Compound  Space group  Functional  Formation energy per atom [eV per atom]
CeLaGeCl2  P3m1, No. 156  r2SCAN+rVV10  -1.96